compound, symmetry, system, method, result
LuMnAl, Imma, -, PBEsol, formation energy -0.26 eV per atom
Y2ScBiS6, C2/m, -, AK13, electron effective mass 0.55 electron masses
HgZnSe2, P63mc, -, LDA, shear modulus (Hill average) 20.37 GPa; Young's modulus (Hill average) 55.08 GPa; elastic constant C11 86.08 GPa; elastic constant C12 49.64 GPa; elastic constant C13 44.31 GPa; elastic constant C33 110.9 GPa
ZrCrSb, Pnma, -0.8% uniaxial strain along [010], r²SCAN+rVV10, volume 19.7 Å³ per atom